Computed values

Ag2GaBO4 [I-4], Cd-for-Ga substitution (Cd_Ga), substitution level 1/5
functional: DD-r2SCANH
calculated electronic gap between occupied and empty levels: 0.000 eV
net spin magnetic moment per cell: 1 μ_B
maximum spin magnetic moment on a single atom: 0.124 μ_B

SnGe3Si3 [R3m], Sb-for-Sn substitution (Sb_Sn) (next to 1 Ge and 3 Si), 25% Sb doping
functional: GFN1-xTB (tight binding)
calculated electronic gap between occupied and empty levels: 0.000 eV

RbCrC2O6 [R-3], neutral C-site vacancy (V_C), 40-site supercell
functional: HSE06
calculated electronic gap between occupied and empty levels: 0.493 eV
net spin magnetic moment per cell: 8 μ_B
maximum spin magnetic moment on a single atom: 2.631 μ_B

In7P5Sb2 [P1]
functional: PBEsol+D3
calculated electronic gap between occupied and empty levels: 0.017 eV